DFT results

Q: What does r²SCAN-L give for In3 Ti1 in I4/mmm?
A: The heat of formation is -0.06 eV per atom.

Task: estimate the r²SCAN+D3(BJ) result for BaAg2SnTe4 in I222.
Answer: heat of formation -0.63 eV per atom

Task: estimate the DFT-PBEsol result for Hf2 Mg2 O7 Sr1 in I4/mmm (remark: doubtful: two programs disagree under PBEsol).
Answer: heat of formation -3.16 eV per atom

Q: What does DFT-PBEsol give for ZrTi2InB in P4/mmm?
A: The heat of formation is -0.42 eV per atom.

Q: What does SCAN give for C1 Cu1 N1 Te1 in R3m (remark: doubtful: it includes the strain energy of another functional's geometry)?
A: The heat of formation is 0.32 eV per atom.

Task: estimate the DFT (r2SCAN) result for SrCu2P in I-4m2.
Answer: heat of formation -0.47 eV per atom

Task: estimate the PET-OMAD-S (machine-learned potential) result for S3 Se1 Sr6 Te2 in C2.
Answer: heat of formation -1.99 eV per atom

Q: What does hybrid DFT (HSE06) give for Ga2 O7 Si2 in Fd-3m?
A: The heat of formation is -2.22 eV per atom.

Task: estimate the BEEF-vdW result for Rh1 Y3 Zn2 in P4/mmm.
Answer: heat of formation -0.55 eV per atom

Q: What does hybrid DFT (HSE06) give for ordered Zn0.25Cd0.5Hg0.25S in P-42m?
A: The heat of formation is -0.69 eV per atom.

Task: estimate the DFT (r2SCAN) result for SrP4 in P21/c.
Answer: heat of formation -0.58 eV per atom

Task: estimate the DFT (LDA) result for C1 Hf1 N3 Zr3 in Pm-3m.
Answer: heat of formation -1.91 eV per atom

Task: estimate the hybrid DFT (HSE06) result for At4 Au1 In1 in I-4 (remark: doubtful: it includes the strain energy of another functional's geometry).
Answer: heat of formation -0.69 eV per atom

Task: estimate the SCAN+rVV10 result for ScSbSe3 in P21/m (remark: doubtful: it includes the strain energy of another functional's geometry).
Answer: heat of formation -1.05 eV per atom

Q: What does HSE06+D3(BJ) give for Hf6Te3Se in Amm2?
A: The heat of formation is -0.86 eV per atom.

Q: What does DFT-PBEsol give for As1 Ga3 P1 Sb1 in Cm?
A: The heat of formation is -0.25 eV per atom.

Q: What does DFT-PBEsol give for Al1 Bi1 Ga1 P1 in Cc?
A: The heat of formation is -0.16 eV per atom.

Q: What does SevenNet-l3i5 (machine-learned potential) give for Ag1 Au2 In2 Ni3 in C222?
A: The heat of formation is -0.04 eV per atom.

Task: estimate the DFT (r2SCAN) result for Cu4 Sn1 Zn1 in F-43m.
Answer: heat of formation 0.03 eV per atom

Task: estimate the SCAN result for Au1 Ga1 Se2 in I-42d.
Answer: heat of formation -0.34 eV per atom

Task: estimate the DFT (r2SCAN) result for Bi1 In2 O6 Sb1 in Pmn2_1.
Answer: heat of formation -1.51 eV per atom

Q: What does BLYP give for Ga1 V1 Zn2 in P4/mmm?
A: The heat of formation is -0.15 eV per atom.

Q: What does PET-OMAD-S (machine-learned potential) give for Sn1 Ti5 in Cmmm (remark: doubtful: it relaxed to a cell whose proportions differ from the given one's by over 8%)?
A: The heat of formation is -0.22 eV per atom.

Task: estimate the SCAN result for Ba2CN2BrI in Cm (remark: doubtful: it includes the strain energy of another functional's geometry).
Answer: heat of formation -1.59 eV per atom

As measured, As1 Na3 (P63/mmc) has a formation enthalpy of -217.7 kJ/mol, or -0.5641 eV/atom.
Q: What does r²SCAN+SOC give for As1 Na3 in Pm-3m?
A: The heat of formation is -0.39 eV per atom.

Task: estimate the DFT (r2SCAN) result for ordered Cd0.75Hg0.25Te in Pmm2.
Answer: heat of formation -0.47 eV per atom

Q: What does PBEsol+D3(BJ) give for Mg4 Pb1 S3 Se2 in C2/m (remark: doubtful: it includes the strain energy of another functional's geometry)?
A: The heat of formation is -1.26 eV per atom.

Q: What does r²SCAN+D4 give for ordered Ga2Se2.5S0.5 in Cm?
A: The heat of formation is -0.71 eV per atom.

Q: What does hybrid DFT (HSE06) give for Ta1 W7 in P4/mmm (remark: doubtful: it includes the strain energy of another functional's geometry)?
A: The heat of formation is -0.06 eV per atom.

Q: What does rev-vdW-DF2 give for B6 V2 Zr1 in P6/mmm (remark: doubtful: it includes the strain energy of another functional's geometry)?
A: The heat of formation is -0.78 eV per atom.

Q: What does DFT (LDA) give for GaAl5P3Sb3 in Pmm2 (remark: doubtful: it includes the strain energy of another functional's geometry)?
A: The heat of formation is -0.33 eV per atom.

Task: estimate the r²SCAN+rVV10 result for Co1 Ir2 Ni1 Si2 in I-4.
Answer: heat of formation -0.37 eV per atom